First-principles data

CaMnIn4S8 [#160]; PBEsol+DMFT (remark: not the ground state); maximum PM-phase persistent d-shell moment: 4.544 Bohr magnetons; maximum equal-time d-shell moment: 4.584 Bohr magnetons
Rb2SiF6 [#225], (110) facet, film 11.9 angstroms in thickness; r2SCAN meta-GGA; valence band maximum below the vacuum level: 8.51 eV
Mn2IrCo2NiGa2 [#115]; PBEsol+DMFT; maximum PM-phase persistent d-shell moment: 3.438 Bohr magnetons; maximum equal-time d-shell moment: 3.620 Bohr magnetons
W3MoS4Se2Te2 [#156], As_S (site 4 of 4), 1 in every 16 substituted; GGA-PBEsol (remark: doubtful: it includes the strain energy of another functional's geometry); substitution energy: 1.67 eV